{"formula": "3C-SiC", "case": "Hf(Si) defect, zero net charge", "xc": "PBEsol (partly with r2SCAN force constants) + T-matrix", "remark": "not checked against measurements; from a small supercell, whose images affect the defect strongly", "lowest resonant phonon-scattering frequency, sharp or broad, from the scattering phase shifts [THz]": 3.5}